r²SCAN+rVV10 gives RhFe2Cl6 (Pnnm) a D_calc of 3.99 g/cm3, an energy relative to competing phases of 70 meV atom⁻¹ and a cohesive energy of the solid of 3.59 eV atom⁻¹.